Computed values

When triclinic Sc₂GeTe₄ (001) in P1̄ (12.8 Å film) is calculated with HSE06, the VBM depth below vacuum is 5.25 eV.
When δ-AuSn is calculated with LDA+SOC, the near-Fermi-level density of states (DOS, window half-width ≈ 0.4 eV) is 0.355 states/eV per atom.